Q: What does DFT (r2SCAN) give for As1 Ga1 In5 P5 (No. 156)?
A: The calculated width of the largest electronic gap close to E_F is 0.530 eV and the calculated HOMO-LUMO gap is 0.530 eV.

Task: estimate the DFT (PBEsol) result for Au3 In5 Sn1 (No. 44).
Answer: lowest zone-center optical phonon frequency (negative if imaginary) 44.87 cm⁻¹

Q: What does SevenNet-0 (machine-learned potential) give for Ag1 Bi1 Cu1 O3 (No. 7)?
A: The E_f is -0.69 eV per atom.

Task: estimate the PET-OMat-S (machine-learned potential) result for a neutral La vacancy (VLa) in Ge1 K1 La1 S4 (No. 4) (28-atom supercell, referenced to the pure elements).
Answer: E_f 7.77 eV

Q: What does DFT (r2SCAN) give for the (11-20) surface of Ba1 Mg1 Pd1 Sr1 (No. 160) (film thickness 9.1 Å)?
A: The work function φ is 2.73 eV.

Task: estimate the DSH result for a neutral In vacancy (site 1 of 2) in In2GaN3 (R3) (24-atom cell).
Answer: calculated width of the largest electronic gap close to E_F 0.358 eV, calculated HOMO-LUMO gap 0.141 eV, total spin moment per cell 3 μB and maximum atom-resolved spin moment 0.681 μB

Q: What does DFT (PBEsol) give for ordered Cd0.25Hg0.75S0.25Te0.75 (No. 38)?
A: The E_f is -0.21 eV per atom.

Q: What does PBEsol+SOC give for the (11-20) surface of Na2TaVSe4 (P-6m2) (3.5 Å film)?
A: The net spin moment is 0.25 μB per atom.

Q: What does BEEF-vdW give for Co1 Ni5 V2 (No. 139)?
A: The net spin moment is 0.14 μB per atom.

Q: What does DFT (PBEsol) give for the (100) surface of Cd3SnSe4 (I-42m) (6.2 Å film)?
A: The E_vac − E_CBM is 4.93 eV.

Q: What does DFT (r2SCAN) give for a Ca-for-Na substitution (CaNa) in H4 Mg1 Na2 O10 Se2 (No. 2) (1 of 4 replaced)?
A: The total spin moment per cell is 1 μB and the maximum atom-resolved spin moment is 0.391 μB.

Q: What does DFT (r2SCAN) give for MgTi3Co4 (R-3m) (remark: doubtful)?
A: The lattice constant a is 4.212 angstrom and the c is 20.66 angstrom.